DFT results

At the r2SCAN level, a neutral V vacancy in TaV2Fe3 (P4/mmm) (24-atom cell, from the pure elements) (remark: doubtful: the cells may be in different spin or electronic states, so their differences needn't come from the stated change) shows a defect formation enthalpy ΔH_f of 3.14 eV.
According to PBEsol, the (110) surface of Zr3ZnN (Cmcm) (9.5 Å film) has a calculated band gap E_g of 0.00 eV.
According to r2SCAN, a (1 0 0) slab of orthorhombic CuMg3Pd (Cmcm, No. 63) (4.5 Å thick film) (remark: doubtful) has a mean density of states in a window of roughly ±0.2 eV centred on E_F of 0.486 states/eV per atom.
At the SOGGA11 level, a sulfur substitutional on nitrogen (site 4 of 4) in orthorhombic N3Ti5V (Cmmm, No. 65) (1 of 12 replaced) shows a ΔE_sub of 2.11 eV.
At the PBEsol level, an arsenic substitutional on germanium in tetragonal Ge2Ru2Y (I4/mmm, No. 139) (1 of 10 replaced) shows a ΔE_sub of -0.45 eV.
According to optB88-vdW, a hafnium substitutional on scandium (3-fold site) in hexagonal C2SbSc3 (P63/mmc, No. 194) (1 of 18 replaced) (remark: doubtful: it includes the strain energy of another functional's geometry) has a ΔE_sub of -1.10 eV.
At the LDA level, Na substituting for Si in Zr2Si (I4/mcm) (12.5% Na) shows a mean density of states in a window of roughly ±0.4 eV centred on E_F of 0.704 states/eV per atom.
According to HSE06, a (10-10) slab of hexagonal In3Ir2Mg3Rh (P-62m, No. 189) (6.6 Å thick film) has a calculated band gap E_g of 0.00 eV.
According to SOGGA, a silicon substitutional on gallium (site 6 of 6) in monoclinic AsGa3PSb (Pm, No. 6) (1 of 12 replaced) (remark: doubtful) has a ΔE_sub of 1.06 eV.
At the BEEF-vdW level, a (11-20) slab of hexagonal AuHfIn (P-6m2, No. 187) (11.7 Å thick film) (remark: doubtful: it includes the strain energy of another functional's geometry) shows a γ_surf of 1.12 J/m2.
At the PBEsol level, a manganese substitutional on nickel (4-fold site) in tetragonal Ni3RuSi4Y2 (P-4m2, No. 115) (1 of 12 replaced) shows a ΔE_sub of 0.85 eV.
According to HSE06, Cu substituting for Pt in Sc3Pt2Au (P4/mmm) (1 in 8) has a mean density of states in a window of roughly ±0.4 eV centred on E_F of 0.457 states/eV per atom.
According to PBEsol, rhombohedral Bi3Ir4SbSe4 (R3, No. 146) has a V/N of 20.6 Å^3/atom.
According to HISS, a sheet of HfTiPt2Se8 (C2) (1 layer) (remark: doubtful: the result may have an error that comes from the set-up or the analysis) has a VBM depth below vacuum of 6.14 eV.
According to revTPSS, orthorhombic Ba2Ge4Rh5 (Fmmm, No. 69) has a mean density of states in a window of roughly ±0.4 eV centred on E_F of 0.427 states/eV per atom.
According to HSE06, Ca4Hf4O11 (Pm) has a calculated largest energy gap near the Fermi level of 3.291 eV and a calculated gap between the highest occupied and lowest unoccupied levels of 1.521 eV.
According to PET-MAD-S 1.6 (machine-learned potential), monoclinic CMg2Y6 (C2/m, No. 12) (remark: doubtful; without LO-TO splitting) has a highest-frequency Γ mode without LO–TO splitting of 425 cm-1.
At the r2SCAN level, triclinic Au3Bi2SbSn3 (P1, No. 1) shows a D_calc of 10.34 g/cc, a mean NN distance of 2.780 Å, an a of 6.691 Å, a length of lattice vector b of 6.977 Å, a unit-cell edge length c of 6.990 Å and an average bond length from Sb to its 4 closest atoms of 2.805 Å.
According to TASK, the (11-20) surface of CaAl2Si2-type BaMg2As2 (P-3m1) (13.4 Å film) has a VBM depth below vacuum of 4.05 eV.
At the mBEEF level, neutral interstitial arsenic in monoclinic As3GaIn2 (P21, No. 4) (supercell of 24 atoms) (remark: doubtful: the moment doesn't fit the electron count, so bands are partly filled on this k-mesh) shows a M_tot per cell of 0.889 μ_B and a largest single-site spin moment (m_max) of 0.159 μ_B.
At the BEEF-vdW level, a chromium substitutional on tungsten in trigonal C3Nb5W (P3m1, No. 156) (1 of 4 replaced) shows a mean density of states in a window of roughly ±0.4 eV centred on E_F of 0.473 states/eV per atom.
According to HSE06, a (0 1 0) slab of monoclinic IrRhW (P21/m, No. 11) (8.7 Å thick film) (remark: doubtful: it includes the strain energy of another functional's geometry) has a γ_surf of 2.87 J/m2.
At the HSE06 level, a (0 0 1) slab of monoclinic Ag7Au3 (C2/m, No. 12) (14.3 Å thick film) shows a calculated band gap E_g of 0.00 eV.
At the PBEsol level, a copper substitutional on zinc (site 1 of 6) in monoclinic Mg2S7SeZn6 (Cm, No. 8) (1 of 12 replaced) shows a calculated largest energy gap near the Fermi level of 1.794 eV and a calculated gap between the highest occupied and lowest unoccupied levels of 0.000 eV.